Si: the Si(001) surface with 3 O and 1 H added, structure f90dfb
functional: PBEsol
ΔE vs. initial structure: 0.32 eV